At the r2SCAN with HSE06 band edges level, a bismuth self-interstitial (Bi$_{i}$) in tetragonal zircon bismuth vanadate (in the growth that favours it most) (remark: further charges may be stable) shows a defect formation energy at the valence band maximum (q = +3) of -4.82 eV, a defect formation energy at the valence band maximum (q = +2) of -1.72 eV and a defect formation energy at the valence band maximum (q = +1) of 1.81 eV. At the r2SCAN+U+rVV10 level, the (10-11) surface of CdCl2-type NiI2 (R-3m) (ending in I over Ni, from the bulk band edges) shows an ionization energy of 6.5 eV. At the r2SCAN level, the (010) Cu2 Ge1 S3 Te1 Zn1 surface (Cm, no. 8) (S-terminated, with Cu beneath, from the bulk band edges) shows an ionization energy of 5.3 eV. At the r2SCAN with HSE06 band edges level, a zinc monovacancy (V$_{Zn}$) in zinc aluminum selenide (I$\bar{4}$, no. 82) (in the growth that favours it most) shows a defect formation energy at the valence band maximum (q = +2) of 1.12 eV, a defect formation energy at the valence band maximum (q = -1) of 2.51 eV and a defect formation energy at the valence band maximum (q = -2) of 4.00 eV. According to r2SCAN+rVV10 with HSE06 band edges, a hydrogen interstitial (H$_{i}$) in Cu2 Hg1 Se2 Sn1 Te2 (C2, no. 5) has an E(1+/0) - E$_{VBM}$ of 0.37 eV and an E$_{CBM}$ - E(1+/0) of 0.00 eV. At the HSE06 level, substitutional carbon on the aluminum site complexed with substitutional hafnium on the aluminum site (C$_{Al}$–Hf$_{Al}$) in α-alumina (R$\bar{3}$c, no. 167) (remark: C_Al–Hf_Al(0) has rearranged away from the named sites) shows a metastable E(1+/0) - E$_{VBM}$ of 4.16 eV, a metastable E$_{CBM}$ - E(1+/0) of 3.95 eV, a metastable E(0/1-) - E$_{VBM}$ of 5.90 eV and a metastable E$_{CBM}$ - E(0/1-) of 2.20 eV. At the r2SCAN level, the (001) Mg1 N4 Ta2 surface (Cmcm, no. 63) (terminated by a half-occupied layer of MgN, with N beneath) shows an outward displacement of the outermost N atoms relative to the slab centre of -0.04 Å and an outward displacement of the outermost Mg atoms relative to the slab centre of -0.34 Å. According to r2SCAN+rVV10, the (001) Cs2 Ge1 Se4 surface (C2/m, no. 12) (Se-terminated, with Cs beneath) has a tensile surface stress τ averaged over in-plane directions of 0.1 N/m.